* KNa3Au2P2 in Pm: r2SCAN meta-GGA ΔE(VB1–VB2) 0.25 eV
* RbLiB2Br8 in R-3: r2SCAN+rVV10 ΔE(VB1–VB2) 0.00 eV
* BaSe2 in C2/m: r2SCAN+rVV10 ΔE(VB1–VB2) 0.95 eV
* C15H13ClNO2PSe in P-1: r2SCAN+rVV10 ΔE(VB1–VB2) 0.00 eV
* CsKTl2I4 in P2/m: r2SCAN+rVV10 ΔE(VB1–VB2) 0.26 eV
* Ca2VO3(AsO4) in Cm: r2SCAN meta-GGA ΔE(VB1–VB2) 0.06 eV
* Sr4N2IF in R-3m: r2SCAN meta-GGA ΔE(VB1–VB2) 0.00 eV
* K2Hg2PtCl8 in C2/m: r2SCAN+rVV10 ΔE(VB1–VB2) 0.00 eV